First-principles data

Task: estimate the GLLB-SC result for ordered Ge0.2Si0.8C (I-4, #82).
Answer: hole effective mass m_h* harmonically averaged over directions 0.496 m_e